First-principles data

Task: estimate the transition-state theory on r²SCAN+rVV10 result for the reaction LaCp3 → C15H14La* + H* (by C-H scission; LaCp3 = tris(cyclopentadienyl)lanthanum) at a full inhibitor layer of butanethiol (bound by BuSH → C4H9S* + ½ H2; 6.1 per nm²), less one molecule per cell, on bare W(110) slab (cell footprint 1.48 nm², gas pressure set to 10 Pa) (remark: not checked against measurements; from a constrained structure, not a true saddle; the final products' energy is unknown; the inhibitors move aside, over an unknown barrier; the reference layer relaxed to a lower form; the top may be a constrained point on the way into the layer; with estimated vibrations).
Answer: log₁₀ of the net reaction rate per surface site (s⁻¹) at 150 °C, side reactions ignored -38.8, log₁₀ of the net reaction rate per surface site (s⁻¹) at 250 °C, side reactions ignored -32.0 and log₁₀ of the net reaction rate per surface site (s⁻¹) at 350 °C, side reactions ignored -27.2